[TASK] TiI2O7 [Cmc21]: calculated max. energy gap near E_F = 3.462 eV, calculated highest occupied to lowest unoccupied eigenvalue gap = 3.462 eV
[HSE06 hybrid DFT] europous iodide [Pnma]: max. atomic spin moment m_s = 6.984 μB